DFT results

Calculations on an isolated neutral F–Rb atom pair (lowest electronic state found, the interaction energy over the bare nuclei's repulsion) with scalar-relativistic r2SCAN (remark: not checked against measurements) yield a screening function at an interatomic distance of 0.45 Å of 0.0881, a screening function at an interatomic distance of 0.5 Å of 0.0730, a screening function at an interatomic distance of 0.6 Å of 0.0512, a screening function at an interatomic distance of 0.7 Å of 0.0351, a screening function at an interatomic distance of 0.8 Å of 0.0234 and a screening function at an interatomic distance of 0.9 Å of 0.0155. With scalar-relativistic r2SCAN, we obtain for an isolated neutral Be–Ru atom pair (lowest electronic state found, the interaction energy over the bare nuclei's repulsion) (remark: not checked against measurements) a screening function at an interatomic distance of 1.5 Å of 0.000256, a screening function at an interatomic distance of 1.6 Å of -0.000494 and a screening function at an interatomic distance of 1.8 Å of -0.00133. With scalar-relativistic r2SCAN, we obtain for an isolated neutral P–Ir atom pair (lowest electronic state found, the interaction energy over the bare nuclei's repulsion) (remark: not checked against measurements; lacks spin-orbit coupling, which matters here) a screening function at an interatomic distance of 1.5 Å of 0.000467, a screening function at an interatomic distance of 1.6 Å of 4.58e-05, a screening function at an interatomic distance of 1.8 Å of -0.000408 and a screening function at an interatomic distance of 2 Å of -0.000536. Calculations on an isolated neutral Na–Tc atom pair (lowest electronic state found, the interaction energy over the bare nuclei's repulsion) with scalar-relativistic r2SCAN (remark: not checked against measurements; r2SCAN's free Tc atom has a configuration that isn't the lowest in CCSD(T)) yield a screening function at an interatomic distance of 1.4 Å of 0.00333, a screening function at an interatomic distance of 1.5 Å of 0.00239, a screening function at an interatomic distance of 1.6 Å of 0.00176, a screening function at an interatomic distance of 1.8 Å of 0.000905, a screening function at an interatomic distance of 2 Å of 0.000380 and a screening function at an interatomic distance of 2.2 Å of 4.87e-05. Calculations on an isolated neutral He–I atom pair (lowest electronic state found, the interaction energy over the bare nuclei's repulsion) with scalar-relativistic r2SCAN (remark: not checked against measurements) yield a screening function at an interatomic distance of 0.8 Å of 0.0329, a screening function at an interatomic distance of 0.9 Å of 0.0238, a screening function at an interatomic distance of 1 Å of 0.0174, a screening function at an interatomic distance of 1.1 Å of 0.0130, a screening function at an interatomic distance of 1.2 Å of 0.00991 and a screening function at an interatomic distance of 1.3 Å of 0.00761. With scalar-relativistic r2SCAN, we obtain for a homonuclear pair of neutral chlorine atoms in isolation (lowest electronic state found, the interaction energy over the bare nuclei's repulsion) (remark: not checked against measurements) a screening function at an interatomic distance of 1.6 Å of 0.000183, a screening function at an interatomic distance of 1.8 Å of -0.000895 and a screening function at an interatomic distance of 2 Å of -0.00124. With scalar-relativistic r2SCAN, we obtain for an isolated pair of neutral He and Sr atoms (lowest electronic state found, the interaction energy over the bare nuclei's repulsion) (remark: not checked against measurements) a screening function at an interatomic distance of 3.5 Å of 0.000301 and a screening function at an interatomic distance of 3.75 Å of 0.000217. With scalar-relativistic r2SCAN, we obtain for an isolated pair of neutral Y and Bi atoms (lowest electronic state found, the interaction energy over the bare nuclei's repulsion) (remark: not checked against measurements; lacks spin-orbit coupling, which matters here) a screening function at an interatomic distance of 1.1 Å of 0.00466, a screening function at an interatomic distance of 1.2 Å of 0.00345, a screening function at an interatomic distance of 1.3 Å of 0.00257, a screening function at an interatomic distance of 1.4 Å of 0.00190, a screening function at an interatomic distance of 1.5 Å of 0.00140 and a screening function at an interatomic distance of 1.6 Å of 0.00103.